DFT results

H-covered GaN(000-1) surface, neutral Sb atom on N's site, 3/4 ML H, 1.05 nm² supercell by rev-vdW-DF2//r2SCAN+rVV10 (remark: r2SCAN+rVV10 missed its lab check; includes a rearrangement of the surface) → ΔE(5 → 1, covered site) for segregation between atomic layers (negative if favourable) -2.67 eV, segregation energy from the fifth atomic layer to a threefold top-layer site (negative if favourable) -4.57 eV, fifth-to-third atomic layer segregation energy ΔE_seg (negative when energetically favored) -0.72 eV
H-covered AlN(0001), neutral B atom on Al's site, H on three top atoms in four, 1.00 nm² cell by rev-vdW-DF2//r2SCAN+rVV10 (remark: r2SCAN+rVV10 missed its lab check) → ΔE(5 → 1, covered site) for segregation between atomic layers (negative if favourable) -0.93 eV, segregation energy from the fifth atomic layer to a threefold top-layer site (negative if favourable) -1.22 eV, fifth-to-third atomic layer segregation energy ΔE_seg (negative when energetically favored) -0.19 eV
H-covered GaN(0001), neutral Sn atom on Ga's site, H on three top atoms in four, 1.05 nm² cell by rev-vdW-DF2//r2SCAN+rVV10 (remark: r2SCAN+rVV10 missed its lab check; the polar slab has an unscreened field; the reference has a trapped carrier, so it depends on that one's depth) → ΔE(5 → 1, covered site) for segregation between atomic layers (negative if favourable) -0.98 eV, segregation energy from the fifth atomic layer to a threefold top-layer site (negative if favourable) -1.56 eV, fifth-to-third atomic layer segregation energy ΔE_seg (negative when energetically favored) -0.37 eV